Computed values

DFT-r2SCAN gives VAs₂O₄ (space group P4₂/mbc) a magnetization M of 0.00 μ_B/atom.
DFT-r2SCAN predicts that Sr₄Y₂(Se₂)(P₂Se₆)Se₄ (space group P2₁) has a magnetization M of 0.00 μ_B/atom.
r²SCAN+U predicts that the potassium ruthenium molybdenum oxide KRu₃Mo₂O₁₄ (space group R-3m) (remark: the magnetic order is undecided) has a magnetization M of 0.07 μ_B/atom.
DFT-r2SCAN predicts that the manganese iridium telluride Mn₄IrTe₅ (space group P6₃/mmc) (remark: the magnetic order is undecided) has a magnetization M of 0.00 μ_B/atom.
r²SCAN+rVV10 predicts that CuNbO₃(CO₂) (space group P1) has a magnetization M of 0.00 μ_B/atom.
r²SCAN+U predicts that the nickel hafnium oxide NiHfO₃ (space group R-3) has a magnetization M of 0.00 μ_B/atom.
DFT-r2SCAN predicts that CaBi2TeSe3 (space group R-3m) has a magnetization M of 0.00 μ_B/atom.
DFT-r2SCAN predicts that La3ZrN4 (space group I-43m) has a magnetization M of 0.00 μ_B/atom.
r²SCAN+rVV10 predicts that Sc₃ZrO₅N (space group I2₁2₁2₁) has a magnetization M of 0.00 μ_B/atom.
r²SCAN+rVV10 gives Ag₂InSbO₆ (space group Ibca) a magnetization M of 0.00 μ_B/atom.
r²SCAN+U+rVV10 gives the silver chromium fluoride AgCrF₇ (space group C2/m) (remark: the magnetic order is undecided) a magnetization M of 0.11 μ_B/atom.
DFT-r2SCAN gives TiV intermetallic (space group Pm-3m) a magnetization M of 0.00 μ_B/atom.
r²SCAN+rVV10 gives the copper nickel sulfide Cu₂Ni₃S₄ (space group P2₁/c) a magnetization M of 0.00 μ_B/atom.
r²SCAN+rVV10 predicts that Cs2SnI4 (space group Cmce) has a magnetization M of 0.00 μ_B/atom.
DFT-r2SCAN gives the yttrium silver scandium oxide YAg₂ScO₄ (space group Pbcn) a magnetization M of 0.00 μ_B/atom.
r²SCAN+U gives the actinium tungsten oxide Ac₂W₂O₇ (space group I4₁/a) a magnetization M of 0.36 μ_B/atom.
r²SCAN+rVV10 predicts that the indium aluminum tin oxide InAlSnO₅ (space group Pnnm) has a magnetization M of 0.00 μ_B/atom.
r²SCAN+rVV10 gives the barium bismuth arsenide Ba₃BiAs (space group Cmcm) a magnetization M of 0.00 μ_B/atom.
DFT-r2SCAN predicts that orthorhombic MgSiO₃ perovskite has a magnetization M of 0.00 μ_B/atom.
DFT-r2SCAN predicts that Cs₃BaInSn₃ intermetallic (space group C2/c) has a magnetization M of 0.00 μ_B/atom.
DFT-r2SCAN predicts that the strontium zinc gallium sulfide SrZnGa₂S₅ (space group Pna2₁) has a magnetization M of 0.00 μ_B/atom.
DFT-r2SCAN gives Fe₆Co₂Rh₃Ga intermetallic (space group P2/m) a magnetization M of 1.99 μ_B/atom.
r²SCAN+U predicts that ponomarevite (K₄Cu₄OCl₁₀) has a magnetization M of 0.00 μ_B/atom.
r²SCAN+rVV10 predicts that WBi3 (space group P-3m1) has a magnetization M of 0.00 μ_B/atom.